First-principles data

With rigid-ion Morse (force field), we obtain for GeSi3O8 (space group P321) (P321 order with 50% unlike pairs) a ΔE relative to the P3 configuration of -0.004 meV/atom.